## MgBeSnO4 in Pnma
hybrid DFT (HSE06) results
formation enthalpy: -2.37 eV per atom